Computed values

formula  symmetry  system  method  remark  result  experiment
hexagonal La2O3  P-3m1  (11-20) surface, 7.8 Å film  HSE06@PBE  -  theoretical smallest direct gap 4.166 eV  La2O3 (C-form, Ia-3): optical gap = 5.6 eV (film, onset of strong absorption, UV absorption edge)
AsBrGa2  Pmn21, No. 31  -  PBEsol  doubtful  mean electronic relative permittivity 10.67; long-wavelength refractive index (mean over directions) 3.266  -
HfTiN2  Pmmn  (001) surface, 6.2 Å film  r2SCAN+SOC  -  work function 3.44 eV  -
TaNbP4  Cm  (010) surface, 8.1 Å film  revTPSS  doubtful: it includes the strain energy of another functional's geometry  surface energy 2.11 J/m²  -